[PBEsol ΔSCF on r²SCAN+rVV10 geometries] β-Si₃N₄(0001) surface with 6.0 NH₂ and 6.0 NH groups per nm², surface N atom (bonded to 2 H and Si, and to C of the adsorbate; donating 2 H bonds to N; 0.1 Å below the adsorbate-free surface's top heavy atom) beside intact adsorbed hexafluoroacetylacetone (enol), areal coverage of 0.67 per square nanometer (remark: its lab check passed, but had no case like this; at best metastable, as a reacted form is lower): N 1s core-level binding energy (CLBE, from the surface's pre-adsorption vacuum level, aligned to one measured peak) = 403.80 eV, N 1s binding energy shift relative to the substrate peak = 3.24 eV
[r²SCAN ΔSCF on r²SCAN+rVV10 geometries] dried amorphous SiO2, with strained, exposed Si and 1.4 free OH per nm², N atom (bonded to 2 C and Si, and to Si of the surface) of intact adsorbed SiH3(NiPr2), coverage 0.69 per nm² (remark: its lab check passed, but had no case like this; one small patch, and a learned potential made the glass; the surface is metastable, as it has a lower form; at best metastable, as a reacted form is lower): N 1s core-level binding energy (CLBE, from the surface's pre-adsorption vacuum level, aligned to one measured peak) = 405.68 eV